{"formula": "β-quartz-type aluminum phosphate", "case": "(0001) in-plane biaxial strain of +2%", "xc": "r²SCAN", "electron band mass [m₀]": 0.54}
{"formula": "barium selenide", "sg": "Pm-3m, #221", "xc": "HSE06", "electron band mass [m₀]": 0.35}
{"formula": "Zr3HfO8 (zirconium hafnium oxide)", "sg": "Pmm2, #25", "case": "[100]–[010] shear strain: +3%", "xc": "PBEsol", "electron band mass [m₀]": 0.77}
{"formula": "RbAlPH", "sg": "P63mc, #186", "xc": "HLE17", "electron band mass [m₀]": 0.47}
{"formula": "Ba2CaMoO6", "sg": "C2/m", "xc": "PBEsol", "remark": "doubtful", "electron band mass [m₀]": 0.85}
{"formula": "calcium indium sulfide", "sg": "I422, #97", "xc": "r²SCAN", "electron band mass [m₀]": 0.30}
{"formula": "Sr2PbB3P3O15", "sg": "C2", "case": "+3% uniaxial strain along [100], other dimensions held", "xc": "PBEsol", "remark": "doubtful", "electron band mass [m₀]": 2.67}
{"formula": "C4H10N2S4", "sg": "P21/c, #14", "case": "[010]–[001] shear strain: +3%", "xc": "HSE06+D3(BJ)", "electron band mass [m₀]": 1.24}